Computed values

Task: estimate the self-consistent phonons (a learned potential corrected by r²SCAN+rVV10, on DFT's structure as the potential relaxed it when warm) result for CsAl3F10 (Immm) (temperature: 300).
Answer: σ^A (300 K, SCPH, r2SCAN-corrected MLIP, no zero-point motion) 0.21